Within r2SCAN, ZrRh26 (Fm-3m) is found to have a lattice parameter a of 11.46 angstrom.